We ran r2SCAN meta-GGA on Ba6NiAg3 in No. 14 and found that its main component Vzz of the EFG tensor at Ni is -1.37 ×10²¹ V/m², its ηQ(Ni) is 0.58, its magnitude of e²qQ/h at the Ni site is 5.38 MHz and its highest nuclear quadrupole resonance frequency of nickel is 2.84 MHz.
We ran r2SCAN meta-GGA on Ag6Cu6Sb4SeS12 in I-43m and found that its main component Vzz of the EFG tensor at Ag is 16.2 ×10²¹ V/m², its ηQ(Ag) is 0.03, its main component Vzz of the EFG tensor at Cu is 0.56 ×10²¹ V/m², its ηQ(Cu) is 0.00, its magnitude of e²qQ/h at the Cu site is 2.96 MHz and its highest nuclear quadrupole resonance frequency of copper is 1.48 MHz.
We ran r²SCAN+rVV10 on CsRbAg2HfTe4 in No. 3 and found that its main component Vzz of the EFG tensor at Cs is -2.54 ×10²¹ V/m², its ηQ(Cs) is 0.37, its magnitude of e²qQ/h at the Cs site is 0.210 MHz, its highest nuclear quadrupole resonance frequency of cesium is 0.044 MHz, its main component Vzz of the EFG tensor at Rb is -1.80 ×10²¹ V/m² and its ηQ(Rb) is 0.54.
We ran r2SCAN meta-GGA on LaMn5P3 in No. 63 and found that its main component Vzz of the EFG tensor at La is -6.87 ×10²¹ V/m², its ηQ(La) is 0.61, its magnitude of e²qQ/h at the La site is 34.2 MHz and its highest nuclear quadrupole resonance frequency of lanthanum is 7.04 MHz.
We ran r2SCAN meta-GGA on YPtP in No. 187 and found that its main component Vzz of the EFG tensor at Y is 0.43 ×10²¹ V/m², its ηQ(Y) is 0.00, its main component Vzz of the EFG tensor at P is -4.13 ×10²¹ V/m² and its ηQ(P) is 0.00.
When Zr4MnNiAs2 in Pm is calculated with r2SCAN meta-GGA, the main component Vzz of the EFG tensor at Mn is 3.93 ×10²¹ V/m², the ηQ(Mn) is 0.16, the magnitude of e²qQ/h at the Mn site is 31.3 MHz, the highest nuclear quadrupole resonance frequency of manganese is 9.35 MHz, the main component Vzz of the EFG tensor at Ni is 2.87 ×10²¹ V/m² and the ηQ(Ni) is 0.72.
We ran r²SCAN+rVV10 on BiTeCl in No. 186 and found that its main component Vzz of the EFG tensor at Cl is 0.083 ×10²¹ V/m², its ηQ(Cl) is 0.00, its magnitude of e²qQ/h at the Cl site is 0.164 MHz and its highest nuclear quadrupole resonance frequency of chlorine is 0.082 MHz.
We ran r2SCAN meta-GGA on YTiAs in No. 139 and found that its main component Vzz of the EFG tensor at Y is -2.38 ×10²¹ V/m², its ηQ(Y) is 0.00, its main component Vzz of the EFG tensor at Ti is -3.45 ×10²¹ V/m², its ηQ(Ti) is 0.21, its magnitude of e²qQ/h at the Ti site is 20.6 MHz and its highest nuclear quadrupole resonance frequency of titanium is 4.40 MHz.
We ran r2SCAN meta-GGA on Ca2AgAuP2 in No. 187 and found that its main component Vzz of the EFG tensor at Ca is 0.01 ×10²¹ V/m², its main component Vzz of the EFG tensor at Ag is 23.4 ×10²¹ V/m² and its ηQ(Ag) is 0.00.
When Sc5CoAg2 in No. 55 is calculated with r2SCAN meta-GGA, the main component Vzz of the EFG tensor at Co is 6.85 ×10²¹ V/m², the ηQ(Co) is 0.31, the magnitude of e²qQ/h at the Co site is 69.6 MHz, the highest nuclear quadrupole resonance frequency of cobalt is 14.8 MHz, the main component Vzz of the EFG tensor at Ag is 6.52 ×10²¹ V/m² and the ηQ(Ag) is 0.93.
When CuC2S2O6F6 in P-1 is calculated with r²SCAN+rVV10, the main component Vzz of the EFG tensor at Cu is -21.8 ×10²¹ V/m², the ηQ(Cu) is 0.02, the magnitude of e²qQ/h at the Cu site is 116 MHz, the highest nuclear quadrupole resonance frequency of copper is 58.0 MHz, the main component Vzz of the EFG tensor at C is -3.03 ×10²¹ V/m² and the ηQ(C) is 0.00.
We ran r2SCAN meta-GGA on Sr2Rh3PtSb4 in No. 115 and found that its main component Vzz of the EFG tensor at Sr is 0.56 ×10²¹ V/m², its ηQ(Sr) is 0.04, its magnitude of e²qQ/h at the Sr site is 4.12 MHz and its highest nuclear quadrupole resonance frequency of strontium is 0.687 MHz.